Computed values

| compound | system | functional | closest tantalum–carbon distance, charge state -1 [Å] | off-center distance of the Ta dopant, charge state -1 [Å] |
|---|---|---|---|---|
| 4H-SiC | Ta$_{\mathrm{C}}$, 2a site, CN = 4 (Si), d$_{avg}$ = 1.89 Å | DFT (r2SCAN) | 2.27 | 0.98 |